DFT results

At the DFT-r2SCAN level, Ag5Pd3Al in Imm2 shows a computed band gap of 0.00 eV.